orthorhombic Sr2Mg2SiGe (Pmc21, #26) by r2SCAN meta-GGA -> avg. distance from Ge to its 9 NNs 3.110 angstrom
monoclinic Hf4Si3Ge (Pm, #6) by r2SCAN meta-GGA -> avg. distance from Ge to its 9 NNs 2.726 angstrom, avg. distance from Si to its 9 NNs 2.694 angstrom
orthorhombic Zr2Nb2SnGe (Cmcm, #63) by r2SCAN meta-GGA -> avg. distance from Ge to its 9 NNs 2.859 angstrom